Q: What does PBEsol give for AgCuO2 (0 0 1) in P21/c, No. 14 (slab thickness = 9.6 Å)?
A: The surface energy is 0.89 J/m².

Q: What does r2SCAN give for AuAl (0 0 1) in P4/nmm, No. 129 (slab thickness = 15.8 Å)?
A: The surface energy is 0.97 J/m².

Task: estimate the PBEsol result for Ca4Mg (1 0 1) in I4/m, No. 87 (slab thickness = 11.1 Å).
Answer: surface energy 0.65 J/m²

Task: estimate the r2SCAN result for V2FeGa (1 1 0) in Ama2, No. 40 (slab thickness = 5.6 Å) (remark: doubtful).
Answer: surface energy 1.99 J/m²

Task: estimate the HSE06 result for HoAu2 (0 0 1) in I4/mmm, No. 139 (slab thickness = 4.5 Å) (remark: doubtful: it includes the strain energy of another functional's geometry).
Answer: surface energy 1.10 J/m²

Q: What does PBEsol give for Hf2Pt3Pd (1 1 0) in P4mm, No. 99 (slab thickness = 4.8 Å)?
A: The surface energy is 1.66 J/m².

Task: estimate the PET-MAD-S 1.6 (machine-learned potential) result for BaAuAl2Ge (1 0 0) in I4mm, No. 107 (slab thickness = 13.3 Å).
Answer: surface energy 0.99 J/m²

Q: What does PBEsol+D3 give for MgCd2Zn3S6 (10-10) in P31m, No. 157 (slab thickness = 17.6 Å) (remark: doubtful: it includes the strain energy of another functional's geometry)?
A: The surface energy is 0.57 J/m².

Q: What does HISS+SOC give for ZnGa4As4S (11-20) in R3m, No. 160 (slab thickness = 7.9 Å) (remark: doubtful: it includes the strain energy of another functional's geometry)?
A: The surface energy is 0.70 J/m².

Task: estimate the r2SCAN result for quaternary Heusler MnRhCoSn (1 1 0) (slab thickness = 8.6 Å).
Answer: surface energy 1.67 J/m²

Q: What does r2SCAN give for NaBa2RuO6 (1 1 0) in Fm-3m, No. 225 (slab thickness = 5.8 Å)?
A: The surface energy is 0.66 J/m².

Task: estimate the PBEsol result for TiPt2CuAl2 (1 1 0) in P2/m, No. 10 (slab thickness = 11.3 Å).
Answer: surface energy 0.90 J/m²